Sc3CuPt (P2/m) by PET-OMat-S (machine-learned potential) → formation energy -0.58 eV per atom
Al5AsSe4 (Immm) by MACE-MPA-0 (machine-learned potential) (remark: without LO-TO splitting) → highest zone-center phonon 233 cm⁻¹